GeAsSe (Pnna, #52), antimony-on-selenium substitution by DD-RSH-CAM → d$_{NN}$(Sb–Ge) at q = +1 2.68 Å, Sb off-site displacement, q = +1 0.75 Å, d$_{NN}$(Sb–Ge) at q = 0 2.60 Å, Sb off-site displacement, q = 0 0.39 Å, d$_{NN}$(Sb–Ge) at q = -1 2.57 Å, Sb off-site displacement, q = -1 0.36 Å